{"compound": "bare 4H-SiC(112̄0)", "system": "O atom (bonded to H and C, and to Si of the surface) of intact adsorbed EtOH, at a coverage of 0.93/nm²", "method": "r2SCAN ΔSCF on r2SCAN+rVV10 geometries", "remark": "not checked against measurements; at best metastable, as a reacted form is lower", "O 1s core-level binding-energy shift from O bonded to H and C in ethanol vapor [eV]": 0.38, "initial-state part of the O 1s shift (relative to O bonded to H and C in gaseous EtOH) [eV]": 3.03, "final-state (screening) part of the O 1s shift (relative to O bonded to H and C in gaseous EtOH) [eV]": -2.65}
{"compound": "OH- and H-passivated Si(100)-2×1 (one of each per dimer, OH lining one side of the row and H the other)", "system": "O atom (in a molecule with no bond to the surface; bonded to C and Si; accepting 2 H bonds from O) of intact adsorbed SiMe3(OMe), at a coverage of 0.85/nm²", "method": "PBEsol ΔSCF on r2SCAN+rVV10 geometries", "remark": "not checked against measurements; the surface is metastable, as it has a lower form", "core-level O 1s binding-energy shift (relative to O bonded to C and Si in gaseous SiMe3(OMe)) [eV]": 0.11}
{"compound": "non-crystalline Ta₂O₅", "system": "reaction Ta-O + H2S → Ta-SH + H-O of one molecule with one Ta-O bond, for one 1.84 Å Ta–O bond chosen for its low-energy transition state, attacked Ta coordinated by 6 O, leaving O by 2 Ta, Ta–O–Ta angle 141°", "method": "PBE0-D3(BJ) on r2SCAN+rVV10 geometries", "remark": "not checked against measurements; a learned potential made the glass; other bonds change too; the search is unsure in glasses with a metal", "relative energy ΔE of the reactant complex (free gas + empty glass = 0) [eV]": -0.03}
{"compound": "alpha-Al₂O₃", "space_group": "R3̄c", "system": "vacancy-germanium pair (V_O–Ge_Al), M_tot = 0 μ_B at q = -1, M_tot = 1 μ_B at q = -2", "method": "HISS", "configuration coordinate displacement ΔQ for the -1/-2 transition [amu^½ Å]": 7.16, "maximum ionic displacement between the -1 and -2 charge states [Å]": 0.76}
{"compound": "diamond (C)", "system": "magnesium-germanium pair (Mg_C–Ge_C), charge +1, spin 1/2, about Cs symmetry, nucleus: C with 3 C at 1.47 to 1.60 Å and 1 Mg at 1.86 Å, with the most spin", "method": "r2SCAN on HSE06 geometries", "remark": "in a test radical the isotropic part was over 25% off the all-electron value", "isotropic ¹³C hyperfine coupling constant [MHz]": 70.3, "¹³C anisotropic hyperfine parameter b (A∥ = a + 2b) [MHz]": 37.0}
{"compound": "N₂* on Si/Ti-terminated Ti₅Si₃(0001)", "method": "r2SCAN+rVV10//rev-vdW-DF2", "remark": "the same calculation in rev-vdW-DF2 missed its lab check; run without spin, with rev-vdW-DF2's change with spin added; the program warned about an electronic state", "adsorption energy, with more negative values meaning stronger binding [eV]": -2.58, "formation energy referenced to gas-phase NH₃ and H₂ [eV]": -0.59}
{"compound": "H₂O(a) → OH(a) + H(a) on the Mo(321) surface with a preadsorbed chlorine density of 7.2 atoms/nm²", "system": "lateral cell area: 1.11 nm²", "method": "harmonic transition-state theory on r2SCAN+rVV10//rev-vdW-DF2", "remark": "the same calculation in rev-vdW-DF2 missed its lab check on clean surfaces' barriers; any barrier to entering the layer is left out", "log10 of the reactive sticking coefficient at 300 °C, neglecting site blocking by the layer": 0.0}
{"compound": "paired Y_Hf and V_O at the 180° DW on (110) in o-Hf₀.₅Zr₀.₅O₂ (Pca2_1)", "system": "tetragonal distortion pattern reversed, polar layers aligned, cation layers alternating along c, charge state +1, defect pair at (0, 0, 0) and (0.25, -0.25, 0.25) in the nonpolar parent cell, 3-fold coordinated O site, wall area 74 Å² per pair", "method": "HSE06 on r2SCAN+rVV10 geometries", "remark": "not checked against measurements; uncorrected for its images' field, which can attract the wall", "defect binding energy at the domain wall, where positive values favor binding [eV]": 1.094, "magnitude of ΔE between the domains on either side of the wall [eV]": 0.000}
{"compound": "W self-diffusion along the coincidence interface of W(110) with Al-terminated α-Al2O3(0001)", "system": "domain-matched at 11:4 surface unit cells, 7.1° twist, Al₂O₃ carrying strains of 3% and -3.4%", "method": "DFT (PBEsol)", "remark": "the same calculation in r2SCAN missed its lab check; an idealized interface; metastable, as the host can rebuild around the defect; the cell's two interfaces act on each other across the thin layer", "W SIA migration energy along [1̄11] [eV]": 2.46, "W SIA migration energy along [11̄2] [eV]": 2.46}
{"compound": "monoclinic HfO2", "space_group": "P21/c", "system": "Al on Hf's site next to Nb on Hf's site, charge -1, spin 1/2, about C1 symmetry, nucleus: Hf with 7 O at 2.03 to 2.25 Å, 3.38 Å from the atom with the most spin", "method": "DD-PBE0 on HSE06 geometries", "remark": "hardly checked against measurements for such a metal; the isotropic part lacks core polarization", "isotropic component of the ¹⁷⁷Hf hyperfine tensor [MHz]": 21.7, "axial part (A∥ − A_iso)/2 of the ¹⁷⁷Hf hyperfine tensor [MHz]": 0.49}
{"compound": "MgO", "system": "nitrogen atom occupying an oxygen lattice site, M_tot = 2 μ_B at q = +1, M_tot = 1 μ_B at q = 0", "method": "DD-r2SCAN", "remark": "from an extrapolated curve; such barriers missed their lab check, and real ones can be far lower", "hole capture barrier E_b (classical, CCD, initial charge state q = 0) [eV]": 0.17}
{"compound": "wurtzite GaN", "space_group": "P63mc", "system": "S on N's site next to a vacancy of Ga, charge +1, spin 3/2, about C3v symmetry, nucleus: Ga with 4 N at 1.94 to 1.98 Å, 4.95 Å from the atom with the most spin", "method": "DD-PBE0 on HSE06 geometries", "remark": "the ground state is unsure; the isotropic part lacks core polarization", "Fermi contact term for ⁶⁹Ga [MHz]": -2.41, "⁶⁹Ga anisotropic hyperfine parameter b (A∥ = a + 2b) [MHz]": 0.20}